Simulation summary

Cl-terminated Si(001)-2×1 (except at the reaction site), reaction SiH2Br2(g) → SiH2Br* + Br* (dissociative adsorption) at the two atoms of one dimer (bare Si and bare Si), A_cell = 2.36 nm² | r2SCAN+rVV10 (remark: so low a frequency is only rough) | lower bound on the magnitude of the unstable-mode frequency at the transition state: 71 cm-1
(101̄0)-oriented GaN with one Ga–OH bond per surface Ga and one N–H bond per surface N, etch step *Ga + *OH + HCl(g) + H2O(g) → *Ga-Cl + H2O(g) + H2O(g) (HCl turning OH into H2O, with H2O as the proton's relay), A_cell = 0.99 nm² | r2SCAN+rVV10 (remark: so low a frequency is only rough) | lower bound on the wavenumber of the unstable (imaginary) mode at the TS: 86 cm-1
AlN(101̄0) with each surface Al terminated by one F and each surface N by one H, etch step *NH + HBr(g) → Br (on 1 Al) + *NH-H (HBr splitting its H-Br bond), A_cell = 0.93 nm² | r2SCAN+rVV10 (remark: so low a frequency is only rough) | lower bound on the wavenumber of the unstable (imaginary) mode at the TS: 163 cm-1
α-cristobalite SiO2(101) with 2.4 OSiMe3 and 2.4 OH per nm², etch step (*O)Si(CH3)3 + HF(g) + H2O(g) → (*O)SiF(CH3)2 + CH4(g) + H2O(g) (HF replacing CH3, with H2O as the proton's relay), 1.63 nm² cell | r2SCAN+rVV10 | ω_imag at the TS, lower bound on its absolute value: 935 cm-1
chlorine-passivated Ge(100)-2×1 surface with one chlorine atom on each dimer atom, etch step (*Ge)2(*GeCl)GeCl + HF(g) → (*Ge)2GeClF + *GeHCl (HF breaking the Ge-Ge dimer bond), A_cell = 1.28 nm² | r2SCAN+rVV10 (remark: so low a frequency is only rough) | lower bound on the wavenumber of the unstable (imaginary) mode at the TS: 171 cm-1
Pt (111), bare, reaction Mo(MeCp)(CO)2(NO) → Mo(MeCp)(CO)2* + NO* (Mo(MeCp)(CO)2(NO) = dicarbonyl(methylcyclopentadienyl)(nitrosyl)molybdenum), in-plane cell area 1.07 nm² | r2SCAN+rVV10 (remark: its electronic state is in doubt) | lower bound on the imaginary frequency along the reaction coordinate at the transition state: 62 cm-1
Cu (111), bare, reaction CoCp2 → Co(C5H5)* + C5H5* (CoCp2 = bis(cyclopentadienyl)cobalt), in-plane cell area 0.88 nm² | r2SCAN+rVV10 (remark: an unconfirmed saddle) | lower bound on the imaginary frequency along the reaction coordinate at the transition state: 31 cm-1
tetragonal SrTiO₃(001) exposing a bare SrO surface plane, etch step *Sr + *OH + HCl(g) → *Sr-Cl + H2O(g) (HCl turning OH into H2O, with its Cl going to Sr; once the site has reacted with 1 HCl), 1.21 nm² slab cell | r2SCAN+rVV10 (remark: the saddle covers only a later part of the step) | ω_imag at the TS, lower bound on its absolute value: 284 cm-1
(0001) surface of β-Si₃N₄ with 6.0 OH and 6.0 NH groups per square nanometre, reaction O-H* + MoCl5 → O-MoCl4* + HCl, in-plane cell area 1.50 nm² | r2SCAN+rVV10 (remark: the slab has a lower form) | lower bound on the imaginary frequency along the reaction coordinate at the transition state: 781 cm-1 | ΔE_ZPE of the transition state with respect to the isolated reactants: -0.15 eV
Cl-terminated Si₀.₅Ge₀.₅(100)-(2×1) with one Cl per dimer atom, etch step (*Ge)SiCl3 → *GeCl + SiCl2(g) (SiCl2 leaving; once the site has reacted with 2 HCl), Si–Cl = 2.03/2.03/2.04 Å and Si–Ge = 2.43 Å at the reacting Si before scission of its 2.03 and 2.43 Å bonds, 1.22 nm² supercell | r2SCAN+rVV10 (remark: includes the strain of a crowded layer; one random arrangement of the alloy; so low a frequency is only rough) | lower bound on the wavenumber of the unstable (imaginary) mode at the TS: 139 cm-1
surface-chlorinated α-Al₂O₃(0001) with terminal Cl and bridging OH coverages of 5.1 and 5.1 nm⁻², respectively, etch step *AlCl + *O + HF(g) + HF(g) → *AlCl-F + *O-H + HF(g) (HF splitting its H-F bond over AlCl and O, with a second HF as the proton's relay), A_cell = 1.37 nm² | r2SCAN+rVV10 (remark: the saddle covers only a later part of the step; so low a frequency is only rough) | lower bound on the wavenumber of the unstable (imaginary) mode at the TS: 137 cm-1
(0001) surface of wurtzite CoO bearing 5.7 bridging OH groups per square nanometre, representing cobalt native oxide, reaction O-H* + hexyne → O-(hexyne·H)* (hexyne = 3-hexyne), in-plane cell area 1.40 nm² | r2SCAN+rVV10 | lower bound on the imaginary frequency along the reaction coordinate at the transition state: 175 cm-1 | ΔE_ZPE of the transition state with respect to the isolated reactants: -0.03 eV